Calculated properties

AlMoF6 in #12 | r2SCAN+U | theoretical VBM–CBM gap: 4.6 eV
ordered Cs0.5Rb0.5I in #166 | HSE06 | theoretical minimum direct band gap: 4.80 eV | D_calc: 3.51 g/cc | ΔE vs. competing phases: 2 meV per atom
Sr2PO3F3 in #9 | r²SCAN | mean atomic volume: 14 Å^3/atom
CaFeF5 in #15 | PBE | formation enthalpy: -2.9 eV atom⁻¹
Cu3O4 in P21/c | a learned potential, which relaxed it where DFT didn't | MLIP-relaxed volume: 10.98 Å^3/atom | formation energy (MLIP relaxation, no DFT): -0.536 eV atom⁻¹ | energy above the convex hull after relaxation with a machine-learned potential alone: 127 meV per atom
In2ThBr6 in #15 | r2SCAN+rVV10 | D_calc: 5.49 g/cc | ΔE vs. competing phases: -2 meV per atom | cohesive energy: 3.71 eV atom⁻¹
RbVWCl6 in #156 | r2SCAN+U | mean atomic volume: 30 Å^3/atom
titanite-type CaSi2O5 in C2/c | HSE06 | theoretical VBM–CBM gap: 7.0 eV